Compound  Symmetry  Functional  Result
Ac4O4Se3  Amm2  r²SCAN shifted to the HSE06 gap  long-wavelength refractive index 2.49; electronic dielectric constant 6.19; refractive index at 589 nm 3.00; birefringence in the long-wavelength limit 0.845; optical anisotropy Δn (589 nm) 1.876; threshold energy for direct absorption of 1 per micrometer 2.33 eV
tetragonal Ag3CuS2  I41/a  r²SCAN shifted to the HSE06 gap  computed offset of the absorption onset above the band gap 0.18 eV; threshold energy for direct absorption of 10 per micrometer 2.63 eV; direct optical absorption coefficient α at λ = 589 nm 0.62 per μm; ideal solar cell efficiency η (thickness L = 0.5 μm, direct absorption) 18.0 %